{"compound": "Mn2B", "space_group": "I4/mcm", "system": "-1.5% strain applied along the [100] axis", "method": "AM05", "theoretical VBM–CBM gap [eV]": 0.00, "lab value": "unstrained Mn2B (phase not stated): band gap = 0 eV (a metal, no gap)"}
{"compound": "C4F4S3", "space_group": "P-1", "method": "rVV10", "theoretical direct gap E_g,dir [eV]": 1.873}